Calculated properties

* amorphous indium-zinc oxide (2:1 In:Zn), In atom (bonded to 6 O at 2.15 to 2.34 Å), quenched, defect-free, sample ID 2: r²SCAN with semicore states (remark: such values missed their lab check, which had only other elements; a learned potential made the glass) C_Q (e²qQ/h) of ¹¹⁵In -144 MHz
* corundum (Al2O3), vacancy–hydrogen complex (v_Al–H_i), in the q = -2 charge state: DFT-r2SCAN Bader charge on a single Al atom at 2.8 Å from the defect centre 2.51 e, Bader charge on a single Al atom at 2.9 Å from the defect centre 2.51 e, ⟨q_Bader⟩ over 3 O atoms at 3.0 Å from the defect centre -1.68 e, Bader charge on a single Al atom at 3.0 Å from the defect centre 2.51 e, Bader charge on a single Al atom at 3.1 Å from the defect centre 2.51 e
* Si dangling bond (back-bonded to two Ge and one Si) near the HfO2/SiO2/Si0.75Ge0.25(001) interface with Si0.75Ge0.25 strained to Si, 0.6 Å into the Si0.75Ge0.25 from interface 4, the lower (001) face of Si0.75Ge0.25 against SiO2, total charge 0, reaction: Si-H + HF → Si-F + H2: r²SCAN+rVV10 (remark: one path at one site in one model; the products have a lower arrangement; not checked against measurements) ETS − EFS 1.88 eV, total-energy change from initial to final state -0.23 eV
* hexagonal Ti5Si3 (#193), copper diffusing interstitially: RPBE on r²SCAN geometries (remark: not checked against measurements) activation energy for migration in the [001] direction 0.26 eV, migration energy for three-dimensional diffusion 2.58 eV, solution energy at the highest saddle point, relative to bulk Cu 1.57 eV
* monoclinic HfO2 (P21/c), interstitial Mn: r²SCAN with HSE06 band edges (remark: a lower state may be missing; an unsure finite-size correction; such peaks were too low in GaN) emission maximum assuming radiative electron capture by a center of charge +3 2.46 eV
* a-Si3N4 surface bearing 4.3 NH2 groups and 4.3 NH groups per nm², reaction N-H* + HfCl4 → N-HfCl3* + HCl at a full inhibitor layer of benzenethiol (bound by PhSH + NH2* → C6H5S* + NH3; 3.4 per nm²), less one molecule per cell,, 1.16 nm² periodic slab model: r²SCAN+rVV10 (remark: one patch of a glass that a learned potential made; the slab has a lower form) Bader atomic charge of the H atom taking part in the reaction, at the transition state 0.49 e, Bader atomic charge of the Hf atom taking part in the reaction, at the transition state 2.47 e, Bader atomic charge of the Cl atom taking part in the reaction, at the transition state -0.75 e
* H-capped silicon (100)-(2×1) surface, one H on each atom of the dimers, reaction Mo(C6H6)2 → Mo(C6H6)* + C6H6, 1.18 nm² periodic slab model: HSE06-D3(BJ)//r²SCAN+rVV10 with a ωB97M-V cluster correction (remark: not checked against measurements; a structure isn't fully relaxed; other bonds change too) final-state energy with products adsorbed, relative to reactants at infinite separation -0.01 eV, E(separated products) − E(separated reactants) 0.47 eV
* a single Ru adatom at a B step (with a triangular microfacet), with Mg in every third site of its edge, of Ru(0001): transition-state theory on r²SCAN+rVV10 with PBEsol's prefactor (remark: this method missed its lab check on barriers; the adatom is metastable, as it's lower once it enters or rearranges the surface; the program warned about an electronic state; functionals disagree on its spin; the slab's magnetism may be an artefact; the added element's arrangement is assumed) terrace hopping rate per path at 25 °C 340 s⁻¹, terrace hopping rate per path at 100 °C 35000 s⁻¹, terrace hopping rate per path at 250 °C 6.7e+06 s⁻¹, terrace hopping rate per path at 400 °C 1.3e+08 s⁻¹
* clean silicon (001) surface with a 2×1 reconstruction, reaction AsH3(g) → AsH2* + H* (dissociative adsorption; AsH2 goes to the Si atom and H to the Ge atom) at neighbouring atoms of two dimers in one row (bare Si and bare Ge), 2.36 nm² simulation cell: RPBE//r²SCAN+rVV10 (remark: not checked against measurements; a state with two lone dangling bonds may have a lower, spin-polarized form) energy of the product relative to the separated reactants -1.06 eV
* a-InGaZnO (In:Ga:Zn = 2:1:1), Ga atom (bonded to 4 O at 1.83 to 1.87 Å), quenched, defect-free, sample ID 1: HSE06 on r²SCAN geometries (remark: such values missed their lab check; a learned potential made the glass) nuclear quadrupole coupling constant C_Q of ⁷¹Ga 14.8 MHz
* amorphous Ga2O3 (a-Ga2O3), 11 non-hydroxyl O atoms (those within 4 Å of the defect) at interstitial H (charge +1; as a hydroxyl; nearest metals Ga at 2.4 Å, Ga at 2.5 Å, Ga at 2.5 Å, Ga at 2.7 Å and Ga at 2.8 Å): DFT-r2SCAN (remark: not checked against measurements; a learned potential made the glass; without the cell's charged background, about 0.2 eV higher per unit of positive charge) mean O 1s binding energy shift in the initial-state approximation, relative to the same atoms without the defect 0.07 eV
* gas-phase dissociative electron attachment e⁻ + InMe2(tBu) → InMe(tBu)⁻ + CH3: r²SCAN-D4//ωB97X-D3(BJ) (remark: not checked against measurements) thermochemical threshold at 0 K 1.05 eV
* wurtzite AlN (P63mc), interstitial B: r²SCAN with HSE06 band edges (remark: a lower state may be missing; such peaks were too low in GaN) emission maximum assuming radiative electron capture by a center of charge +2 1.63 eV
* low-density a-InGaZnO4 (ρ = 4.75 g/cm³), Ga atom (neighbours O at 1.81, 1.81 and 1.85 Å; H at 1.65 Å; nearest metal In at 2.95 Å; 1.65 Å from the defect) at an O vacancy holding one H (charge -1; as H on metal; the missing O was bonded to 2 In and 1 Ga; nearest metals Ga at 1.9 Å, In at 2.0 Å, In at 3.1 Å, Zn at 3.1 Å and In at 3.8 Å): DFT-r2SCAN (remark: not checked against measurements; a learned potential made the glass; it may ionize in a larger cell; metals trap two of the electrons, and in HSE06 such forms are almost never as stable as charge +1; without the cell's charged background, about 0.2 eV higher per unit of positive charge; with the core hole its sign may differ) initial-state gallium 1s core-electron binding energy minus its mean value in the film without defects 0.41 eV, initial-state chemical shift of the Ga 1s XPS binding energy from the same atom's defect-free value 0.65 eV
* reaction of Si(OH)F2-OH with H3PO4 in water that breaks the Si-O bond, 3 additional explicit H₂O, etchant at 1 mol L⁻¹, associative reaction path: ωB97M-V/C-PCM//B3LYP-D4 (remark: this method missed its lab check) Gibbs free energy of the reactant complex relative to the separated reactants at 25 °C 14.1 kJ/mol, G(TS1) − G(separated reactants) for Si–O formation at 25 °C 27.6 kJ/mol, relative Gibbs energy of intermediate 1 (adduct, 25 °C, separated reactants = 0) 16.3 kJ/mol, Gibbs free energy of the second intermediate (adduct) relative to the separated reactants at 25 °C 31.3 kJ/mol, G(INT3, adduct) − G(separated reactants) at 25 °C 30.8 kJ/mol, Gibbs energy ΔG of the Si–O bond-breaking transition state TS3 at 25 °C referenced to infinitely separated reactants 30.4 kJ/mol
* AgMo6Se8 (R-3), r2SCAN structure: DFT-r2SCAN average Fermi velocity 1.64 ×10⁵ m/s
* AlI3 adsorbed on Al/Rh-terminated RhAl(110): r²SCAN+rVV10//rev-vdW-DF2 (remark: the same calculation in rev-vdW-DF2 missed its lab check on binding energies; some starts fell apart, so it may be short-lived) ΔG_ads (harmonic approximation, 200 °C, 10 Pa) -1.99 eV, ΔG_ads (harmonic approximation, 300 °C, 10 Pa) -1.73 eV, ΔG_ads (harmonic approximation, 400 °C, 10 Pa) -1.47 eV
* SiH2Cl2 on the Si-terminated (10-12) surface of NbSi2: rev-vdW-DF2 (remark: this method missed its lab check; some starts fell apart, so it may be short-lived) adsorption energy, with more negative values meaning stronger binding -0.94 eV, E_form (ref. HCl(g), SiH4(g), H2(g)) -2.53 eV
* monoclinic ZrO2 (#14), carbon–nitrogen complex (C_O–N_O), energetically preferred configuration in each charge state: DFT-HSE06 (remark: not checked against measurements) relaxation volume in charge state +3 with the Fermi level at the valence band maximum 5.5 Å³, relaxation volume in charge state +3 with the Fermi level at the conduction band minimum 3.8 Å³, formation energy shift per percent of tensile biaxial (001) strain, q = +3, at EF = EV -49 meV/%, rate of change of formation energy with axial tensile strain, stress applied along [100] only, charge +3, electron chemical potential at the valence band maximum 36 meV/%
* SiGe (F-43m) at a substitutional C doping level of 2.2×10²⁰ cm⁻³ (Ge-site dopant fraction x = 0.926%), ordered alloy, neutral dopants in a periodic supercell, undoped r2SCAN lattice parameters: DFT-r2SCAN (remark: not checked against measurements) average relative change in lattice parameter for an unconstrained cell -0.206 %, linear lattice strain per unit dopant concentration -9.49 Å³, computed ΔEg from dopant-induced strain only -0.010 eV
* gaseous AuF3, name: gold trifluoride: binary-encounter-Bethe (BEB) theory on Hartree-Fock orbitals with an ωB97M-V threshold (remark: not checked against measurements; Hartree-Fock's electronic state may differ from DFT's) electron-impact ionization rate constant (Maxwellian EEDF, Te = 2 eV) 2.5e-17 m³/s, electron-impact ionization rate constant (Maxwellian EEDF, Te = 3 eV) 3.6e-16 m³/s, electron-impact ionization rate constant (Maxwellian EEDF, Te = 5 eV) 3.9e-15 m³/s, electron-impact ionization rate constant (Maxwellian EEDF, Te = 10 eV) 3.1e-14 m³/s
* amorphous In-Ga-Zn oxide (In:Ga:Zn = 3:1:2), In atom (neighbours O at 2.08, 2.11, 2.13, 2.21 and 2.22 Å; H at 2.08 Å; nearest metal Zn at 3.09 Å; 2.08 Å from the defect) at interstitial H (charge 0; as H on metal; nearest metals Zn at 1.9 Å, In at 2.1 Å, In at 2.4 Å, Zn at 2.8 Å and In at 3.3 Å): LAK on r²SCAN geometries (remark: a learned potential made the glass; the structure isn't a minimum in HSE06; the isotropic part lacks core polarization; this form is never the stable one in HSE06) isotropic hyperfine constant A_iso of ¹¹⁵In -218 MHz, ¹¹⁵In hyperfine coupling tensor principal component (smallest in magnitude) -205 MHz, principal value of A(¹¹⁵In) with the second-largest magnitude -222 MHz, ¹¹⁵In HFCC (largest-magnitude principal component) -228 MHz
* α-quartz SiO2, iron at an interstitial site, spin-polarized, total moment 3 μB at charge state -1 and 2 μB at charge state -2, not the lowest-energy structure but a metastable one at charge state -1: r²SCAN + one-dimensional multiphonon theory with HSE06 coupling (remark: the repulsion is overstated; such values missed their lab check badly, and real capture can be far faster) σn (direct multiphonon, 300 K, q = -1) 2.2e-19 cm²
* OH-terminated a-MoO3 (4.1 OH/nm²) as a model for molybdenum native oxide, acetic acid adsorbed, 1.46 nm² periodic slab model: rev-vdW-DF2//r²SCAN+rVV10 (remark: not checked against measurements; one patch of a glass that a learned potential made) molecular E_ads, negative for exothermic adsorption -1.04 eV